DFT results

SnSiO4 (space group Cmmm) / HSE06 / calculated energy gap 4.23 eV
CsCl-type VRu, (111) plane strained biaxially by -1% / LDA / calculated energy gap 0.00 eV [experiment: unstrained VRu (CsCl type, Pm-3m): band gap 0 eV (a metal, no gap)]